First-principles data

Calculations on Bi2O2Se [C2/c] with GGA-PBEsol (remark: without LO-TO splitting) yield a highest zone-center phonon frequency of 461 cm-1.
Calculations on ordered Ca<sub>3</sub>Ga<sub>0.5</sub>Al<sub>0.5</sub> [I4/mmm, tetragonal] with MACE-MPA-0 (machine-learned potential) yield an elastic constant C44 of 20.00 GPa, a Poisson's ratio (Hill average) of 0.209, a longitudinal speed of sound in a polycrystal of 4.496 km/s, a transverse speed of sound in a polycrystal of 2.726 km/s and an elastic Debye temperature of 278.4 K.
Calculations on Hg on the Cd site (Hg<sub>Cd</sub>) in ordered Mg<sub>0.25</sub>Cd<sub>0.5</sub>Zn<sub>0.25</sub>O [C2/m, monoclinic] (site fraction 1/8) with PET-OMat-S (machine-learned potential) yield a substitution energy of 1.9 eV.
With SCAN, we obtain for Cs<sub>2</sub>SiH<sub>6</sub>(110) surface [Fm-3m, cubic] (slab thickness = 11.8 Å) an electron affinity of 1.7 eV.
Calculations on ordered SrPb<sub>2</sub>I<sub>5.5</sub>Br<sub>0.5</sub> [Pm, monoclinic] with rVV10 yield a formation energy of -1.4 eV/atom.
With r²SCAN, we obtain for V<sub>2</sub>FePt<sub>3</sub>(010) surface [Cmmm, orthorhombic] (slab thickness = 11.3 Å) (remark: not the ground state; doubtful: the run may have ended in a false, metastable or unconverged electronic or spin state) a surface energy of 2.6 J/m2.
Calculations on Mg<sub>2</sub>Ga(10-10) surface [P-62m, hexagonal] (slab thickness = 13.4 Å) with DFT-LDA yield a density of states within about 0.2 eV of the Fermi level of 0.339 states/eV per atom.
Calculations on Sb on the Te site (Sb<sub>Te</sub>) in a sheet of ZrTeS<sub>4</sub> (site fraction 1/6) with HSE yield a work function of 6.0 eV.